r2SCAN meta-GGA gives Rh3SnB [R-3m] a calculated Eg of 0.00 eV.
r2SCAN meta-GGA gives Hf₂ZrCo [P4/mmm] an avg. Bader vol. (Hf) of 19.0 Å³, an avg. Bader vol. (Zr) of 20.1 Å³ and an avg. Bader vol. (Co) of 18.7 Å³.
r2SCAN meta-GGA predicts that CoPt12Ga3 [P4/mmm] has a Ga 4p PDOS per atom integrated over occupied states of 2.1 and a centre of gravity of the occupied Ga 4p states with respect to the Fermi energy of -5.02 eV.
r2SCAN+rVV10 gives CsKLiBr₃ [Cmcm] a cesium electric field gradient (Vzz) of 0.40 ×10²¹ V/m², an electric field gradient asymmetry η at the cesium nucleus of 0.32, a modulus of the cesium nuclear quadrupole coupling e²Qq/h of 0.033 MHz, a highest nuclear quadrupole resonance frequency of cesium of 0.007 MHz, a potassium electric field gradient (Vzz) of -0.83 ×10²¹ V/m² and an electric field gradient asymmetry η at the potassium nucleus of 0.52.
r2SCAN meta-GGA gives Sc₂AsTe [R3m] a DOS(EF) of 0.58 per eV per atom.
r2SCAN meta-GGA predicts that Y₄Pt [I4/m] has a normalized volume derivative of the magnetic moment, (V/M)(dM/dV) of -0.07 and a K of 52.3 GPa.
r2SCAN meta-GGA gives YRu₂Zn₃ [P6/mmm] (remark: metallic, and in good metals electrons carry most of the heat) a bulk-to-shear modulus ratio of 2.88, a longitudinal sound velocity of 4.93 km/s, a S-wave velocity VS of 2.40 km/s, an average speed of sound of 2.70 km/s, a θD of 316 K and a minimum lattice thermal conductivity of 0.84 W m⁻¹ K⁻¹.
r2SCAN + spin-orbit coupling gives Sc2TaFe [P4mm] a magnetocrystalline anisotropy constant of 4.23 MJ/m³, a magnetocrystalline energy of 2.0 meV per magnetic atom, an anisotropy field Ba of 47 T, a hardness parameter κ of 10.27, a theoretical (BH)_max of 10 kJ/m³ and a magnetic polarization J (spin only) of 0.22 T.